Computed values

r²SCAN run on TiCu5 (10-10) in P-62m finished: surface energy σ = 1.91 J/m^2